compound & space group & theory & remark & energy of formation [eV per atom] \\
\hline
Cu$_{7}$Pb & Fm$\bar{3}$m & hybrid DFT (HSE06) & - & 0.12 \\
Ba2CaSeO6 & Fm-3m & MACE-MPA-0 (machine-learned potential) & - & -2.28 \\
KNaSr$_{2}$Cl$_{6}$ & R3 & PET-OMAD-S (machine-learned potential) & - & -2.26 \\
Ca3Al3Ge2NbO14 & P321 & MACE-MPA-0 (machine-learned potential) & - & -2.84 \\
K$_{2}$In$_{2}$IBr$_{5}$ & P1 & BLYP & doubtful: it includes the strain energy of another functional's geometry & -1.20 \\
TiSnPtSe$_{6}$ & P312 & PET-OMAD-S (machine-learned potential) & doubtful: it includes the strain energy of another functional's geometry & -0.57 \\
K$_{2}$LiSb & Cmcm & PET-MAD-S 1.6 (machine-learned potential) & - & -0.61 \\
In$_{3}$AlAs$_{2}$Sb$_{2}$ & P3m1 & DFT-PBEsol & - & -0.12 \\
CeSb5 & C2/m & PBEsol+D4 & doubtful: it includes the strain energy of another functional's geometry & -0.31 \\
HfSn2O6 & P-31m & MACE-MPA-0 (machine-learned potential) & - & -2.35 \\
HgZn5Se2Te4 & P3m1 & PET-OMat-S (machine-learned potential) & - & -0.46 \\
LaLi$_{2}$BiS$_{4}$ & P2/m & DFT (r2SCAN) & - & -1.48 \\